DFT results

Crystal, Symmetry, System, Functional, Remark, Incompressibility [GPa]
Mg2ScTaO6, R3, -, MACE-MPA-0 (machine-learned potential), -, 157
Ta2Mo5Co, Pmmm, -, PBEsol, -, 255
Ni3Fe4, I4/mmm, -, MACE-MPA-0 (machine-learned potential), -, 179
CoAu7, Fm-3m, -, HSE12, not the ground state, 144
Lu4NO3, Pm-3m, using the Sc4NO3 cell parameters, r²SCAN, -, 334
Be3HgS4, P-43m, -, r²SCAN, -, 86
Mg2CoAl, P6_3/mmc, using the Mg2PtAl cell parameters, PET-OMat-S (machine-learned potential), -, 54
MnCo2PtNi4, P4/mmm, -, PBEsol, -, 211
Zr2V2C3N, R-3m, using the Ti2V2C3N cell parameters, HSE06, -, 490
NaCl-type SnSb, -, -, vdW-DF-C09, -, 56
Cd6HgS7, R3m, -, PET-OMAD-S+D3(BJ) (machine-learned potential), -, 65
ordered Zr1.5Ti0.5CGe, P3m1, -, PBEsol, -, 156
CaZn2O3, Immm, -, LDA, -, 156
Ti4InO3, P6_3/mmc, -, PBEsol, -, 184
LuNb2Al4, I4/mmm, -, r²SCAN, -, 122
RbLiCdSe2, I-4m2, -, PBEsol, -, 24